DFT results

Task: estimate the HSE06 result for the (110) cesium sodium iron chloride double perovskite surface (10.9 Å thick layer).
Answer: electron affinity 4.78 eV

Q: What does r2SCAN+rVV10 give for a freestanding sheet of Mg2Ga2S2Se3 (P-3m1) (1L nanosheet)?
A: The formation enthalpy is -1.14 eV/atom.

Task: estimate the r2SCAN+D3(BJ)-ATM result for B-site Si in SrB2F8 (C2/m) (1/8 substitution).
Answer: substitution energy 2.20 eV

Task: estimate the r2SCAN result for Ge substituting for Sb (5-fold site) in Sr2Ir4SnSb3 (C222) (1 in 9).
Answer: substitution energy -0.06 eV

Task: estimate the HSE03 result for the (11-20) surface of MgCd2Zn2Se5 (R3m) (8.3 Å film) (remark: doubtful: it includes the strain energy of another functional's geometry).
Answer: E_surf 0.32 J m⁻²

Task: estimate the HSE06 result for neutral interstitial Sb in La2ZrRh4Sb3 (P-4m2) (supercell size: 30 atoms, reference: pure elements) (remark: doubtful: it includes the strain energy of another functional's geometry).
Answer: energy of formation 2.51 eV

Task: estimate the MACE-MPA-0 (machine-learned potential) result for Sb-site As in Hf3Ti7Ga3Sb3 (P-62m) (1/6 substitution).
Answer: substitution energy -0.97 eV

Q: What does r2SCAN give for AuAg6In2 (C2/m)?
A: The N(E) within ~0.4 eV of E_F is 0.261 states/eV per atom.